Computed values

Within rev-vdW-DF2, CHCHCHC adsorbed on Rh(111) (remark: this method missed its lab check) is found to have a formation energy relative to CH₄(g) and H₂(g) of 3.70 eV.
AlHF/CoAl(110) with mixed Al/Co termination was studied in rev-vdW-DF2 (remark: this method missed its lab check), where its formation energy referenced to solid aluminum and HF gas equals -3.35 eV.
F-precovered Mo(110) (10.7 F per nm²) with adsorbed SiH (A = 1.12 nm²) was studied in rev-vdW-DF2 (remark: this method missed its lab check on clean surfaces; the layer rearranges into a higher form than its reference, and a lower one may exist; the layer has a lower arrangement that the search missed), where its formation energy relative to SiH₄(g) and H₂(g) equals -1.14 eV and its adsorption energy difference from the bare surface (positive if weaker) equals 0.35 eV.
Zn(hfac) adsorbed on Ru(0001) (hfac: hexafluoroacetylacetonate) was studied in r²SCAN+rVV10//rev-vdW-DF2 (remark: the same calculation in rev-vdW-DF2 missed its lab check; some starts fell apart, so it may be short-lived), where its energy of formation from Zn(s), H₂O(g), CH₄(g), HF(g) and H₂(g) equals 7.49 eV.
the O-site F dopant in low-density a-InGaZnO₄ (4.75 g/cc) (O site, original bond lengths 1.82 Å (Ga), 2.06 Å (In), 2.11 Å (In), Fermi energy at the CBM, relative to ½F₂ and ½O₂) was studied in HISS (remark: a learned potential made the glass; not checked against measurements; one site in one model; the ion has left its site, so it's more like an interstitial near a neutral vacancy), where its defect formation energy, q = -1 equals 0.59 eV.
Within RPBE//rev-vdW-DF2, cyclo-CH₂CHCHCHCHCH adsorbed on Ir(111) (remark: the same calculation in rev-vdW-DF2 missed its lab check) is found to have a formation energy relative to CH₄(g) and H₂(g) of 6.48 eV.
Within RPBE, a surface vacancy in fcc Cu(110) (extended 160-site supercell, bulk-truncated surface) (remark: not checked against measurements) is found to have an E^f with respect to bulk of 0.26 eV.
Within RPBE//rev-vdW-DF2, c-CCHCHCHCH on Al₃Sc(111) with mixed Al/Sc termination (remark: the same calculation in rev-vdW-DF2 missed its lab check) is found to have a formation energy relative to CH₄(g) and H₂(g) of 6.45 eV.
Within HSE06 (relaxed in HSE06), interstitial O₂ in an amorphous In–Ga–Zn oxide with atomic ratio In:Ga:Zn = 2:1:3 (at a site beside a void where it rests at charge 0 as a triplet O2 molecule, with O bonded to Zn at 2.39 Å, and O bonded to Zn at 2.20 Å, Zn at 2.35 Å, Fermi level at the conduction band minimum, against O2 gas) (remark: a learned potential made the glass; not checked against measurements, and a related check on crystals missed; without dispersion; one site in one model) is found to have a defect formation energy, q = 0 of 1.51 eV and a defect formation energy, q = -2 of 0.09 eV.
Within HSE, interstitial N₂ in an amorphous In–Ga–Zn oxide with atomic ratio In:Ga:Zn = 1:2:1 (averaged over sites adjacent to voids, E_F at the CBM, relative to N₂ gas) (remark: a learned potential made the glass; not checked against measurements; without dispersion) is found to have a defect formation energy, q = 0 of 1.08 eV.
a-Ga-Zn-O (Ga:Zn = 2:1) containing an H_i defect (averaged over sites, Fermi level at E_C, chemical potential from ½H₂) was studied in DD-PBE0 (remark: a learned potential made the glass; not checked against measurements), where its defect formation energy, q = +1 equals 0.48 eV, its defect formation energy, q = -1 equals -0.24 eV and its q = -1 formation energy (hydride-only data for q = -1) equals -0.04 eV.
Within r²SCAN+rVV10//rev-vdW-DF2, Ti(CH2)(CH3)Cp2 adsorbed on Si-terminated C49-TiSi2(021) (axes a < c < b) (remark: the same calculation in rev-vdW-DF2 missed its lab check) is found to have a formation energy with Ti(s), CH₄(g) and H₂(g) as reference states of 11.35 eV.
H interstitial near the o-Hf₀.₅Zr₀.₅O₂(100)/a-SiO₂ interface (4.0 Å into the orthorhombic Hf0.5Zr0.5O2 from interface 2, bonded to 1 O at charge +1, bonded to 2 Hf + 1 Zr at charge -1, Fermi level at the VBM of orthorhombic Hf0.5Zr0.5O2, against H2 molecules) was studied in HSE (remark: one site in one model; not checked against measurements), where its formation energy (q = +1) equals -2.71 eV and its formation energy (q = -1) equals 5.19 eV.
N on O's site in amorphous In-Ga-Zn oxide (In:Ga:Zn = 2:1:1) (at an O site originally bonded to Ga at 1.86 Å, Ga at 1.90 Å, In at 2.05 Å, Fermi level at the conduction band minimum, against ½N2 and ½O2) was studied in HISS (remark: a learned potential made the glass; not checked against measurements, and a related check on crystals missed; one site in one model), where its defect formation energy, q = +1 equals 6.18 eV and its defect formation energy, q = -1 equals 3.95 eV.
Within r²SCAN, interstitial O in amorphous Ga-Zn oxide (Ga:Zn = 5:1) (at a site where it rests at charge 0 as a peroxide ion, with O bonded to Ga at 1.87 Å, and O bonded to Ga at 1.87 Å, Ga at 2.11 Å, Fermi level at the conduction band minimum, against ½O2) (remark: a learned potential made the glass; not checked against measurements, and a related check on crystals missed; one site in one model) is found to have a defect formation energy, q = 0 of 1.24 eV.
Within optB88-vdW//rev-vdW-DF2, AlH₃Cl/IrAl(110) with mixed Al/Ir termination (remark: the same calculation in rev-vdW-DF2 missed its lab check; a bond is so stretched that an adsorbate may be little more than its pieces) is found to have a formation energy with Al(s), HCl(g) and H₂(g) as reference states of -3.84 eV.